DFT results

formula, system, functional, remark, harmonic free energy of adsorption at 10 Pa (200 °C) [eV], harmonic free energy of adsorption at 10 Pa (300 °C) [eV], harmonic free energy of adsorption at 10 Pa (400 °C) [eV]
AlH2(dmap) adsorbed on Al-terminated Ni2Al3(10-11), dmap: 1-dimethylamino-2-propoxide, rev-vdW-DF2, this method missed its lab check on binding energies, -1.03, -0.73, -0.43
Al(CH₃)₂Br at Al-terminated ZrAl₃(110) (D0₂₃ phase), -, rev-vdW-DF2, "this method missed its lab check on binding energies; some starts fell apart, so it may be short-lived", -0.15, 0.13, 0.41
Al[CH₃CH(CH₂)CH₃]2Cl adsorbate on the Al-terminated NiAl(100) slab, -, rev-vdW-DF2, this method missed its lab check on binding energies, -0.87, -0.58, -0.29